Calculated properties

SiH$_3$Cl_ads on molybdenum (321) was studied in RPBE//rev-vdW-DF2 (remark: the same calculation in rev-vdW-DF2 missed its lab check; some starts fell apart, so it may be short-lived), where its adsorption energy (negative if bound) equals -1.43 eV and its formation energy (against SiH4(g), HCl(g) and H2(g)) equals -2.11 eV.

Within rev-vdW-DF2, NH$_3$_ads on cobalt (0001) (remark: this method missed its lab check) is found to have an adsorption energy (negative if bound) of -0.91 eV.

Within rev-vdW-DF2//r²SCAN+rVV10, hexamethyldisiloxane adsorbed on α-cristobalite SiO2(101) with 4.9 single silanols per nm² (intact molecule, surface coverage 0.61 nm^-2) (remark: the same calculation in r2SCAN+rVV10 missed its lab check) is found to have an adsorption energy (negative if bound) of -0.77 eV.

IrF$_3$_ads on iridium (111) was studied in r²SCAN+rVV10//rev-vdW-DF2 (remark: the same calculation in rev-vdW-DF2 missed its lab check), where its adsorption energy (negative if bound) equals -4.58 eV and its formation energy (against Ir(s), HF(g) and H2(g)) equals 0.91 eV.